Computed values

With HSE06, we obtain for the (010) surface plane of orthorhombic tin(II) oxide in P2_12_12_1 (5.4 Å thick) a surface energy per unit area of 0.27 J/m2.